Simulation summary

near-interface Si_Al in an a-Al2O3/a-SiO2 stack, layer: amorphous Al2O3, distance from interface 2: 4.9 Å, bonded atoms: 5 O by DFT-HSE06 (remark: one site in one model; a metastable level; the glass itself may hold the carrier; includes a wider rearrangement of the stack; this method missed its lab check; includes rebonding) → Franck–Condon (vertical) transition level from charge +2 to +1, above Ev of a-Al2O3 2.40 eV, structural relaxation energy after vertical charging, q = +2 to q = +1 2.33 eV, configuration-coordinate difference ΔQ between the +2 and +1 charge states 19.1 amu^½ Å